Co<sub>2</sub>FeSi in Pm-3m, No. 221 / r²SCAN (remark: doubtful: it includes the strain energy of another functional's geometry) / energy relative to the Fm-3m order 85.40 meV/atom
YSi<sub>3</sub> in Pm-3m, No. 221 / GGA-PBEsol / formation energy -0.31 eV per atom
Sn<sub>2</sub>Si<sub>4</sub>C<sub>5</sub>Ge in Pmm2, No. 25 / PET-OMat-S (machine-learned potential) (remark: without LO-TO splitting) / highest zone-center phonon frequency 763 cm⁻¹
W<sub>2</sub>Mo<sub>2</sub>SeTe<sub>7</sub> in P3m1, No. 156, uniaxially strained by +2% along [1-100] / r2SCANh / theoretical smallest direct gap 0.916 eV
SiSn in I-4, No. 82, +1.6% isotropic strain within the (001) plane / HSE / lattice constant a 9.598 Å / lattice constant c 5.908 Å / density 4.479 g/cm³ / mean distance to the nearest neighbour 2.527 Å / shortest distance from Sn to its first shell of neighbours 2.615 Å / longest distance from Sn to its first shell of neighbours 2.797 Å
Se in C2221, -3% uniaxial strain along [010], other dimensions held / GW (G₀W₀@r2SCAN) / theoretical band gap 1.43 eV [observed: unstrained Se (P3121): band gap = 1.8 eV (0 K)]
ZrRu<sub>5</sub>Si<sub>4</sub> in P4/mmm, No. 123, sheared by +3.38% between the [001] and [100] axes / r²SCAN / mean distance to the nearest neighbour 2.504 Å / shortest distance from Zr to its first shell of neighbours 2.843 Å / longest distance from Zr to its first shell of neighbours 3.250 Å
CrHgO<sub>2</sub> in R-3m, No. 166, up-down-up-down spin configuration / LDA (VWN) / density of states within about 0.4 eV of the Fermi level 0.692 states/eV per atom / largest spin moment on one atom 1.968 μB / energy relative to the parallel start 78.13 meV per Cr atom
Ru<sub>3</sub>AgCu<sub>2</sub> in P3m1, No. 156 / GGA-PBEsol / theoretical band gap 0.00 eV
CsUAgSe<sub>3</sub> in Cmcm, No. 63 / r²SCAN / largest spin moment on one atom 2.107 μB
Ba<sub>2</sub>ZrSnO<sub>6</sub> in P4/mmm, No. 123 / GGA-PBEsol / shear modulus (Hill average) 96.77 GPa / Young's modulus (Hill average) 241.0 GPa / elastic constant C11 302.4 GPa / elastic constant C12 82.67 GPa / elastic constant C13 85.37 GPa
3R-silver indium oxide, sheared by +3.6% between the [11-20] and [0001] axes / r²SCAN / mean distance to the nearest neighbour 2.108 Å / shortest distance from Ag to its first shell of neighbours 2.083 Å / longest distance from Ag to its first shell of neighbours 2.083 Å